MACE-MPA-0 (machine-learned potential) predicts that Ta$_{2}$WTiO$_{8}$ (space group Pm) (remark: doubtful: it relaxed to a cell whose proportions differ from the given one's by over 8%) has a mean atomic volume of 12 Å^3/atom.
PBEsol predicts that rocksalt magnesium selenide (space group Fm$\bar{3}$m) has a mean electronic dielectric constant ε$_{∞}$ of 6.710, a n$_{∞}$ (orientational average) of 2.590 and a birefringence (n$_{e}$ − n$_{o}$) of 0.000. In experiments on it, the electronic permittivity is 5.95 (rock-salt) and the refractive index is 2.44 (rock salt, at 589 nm).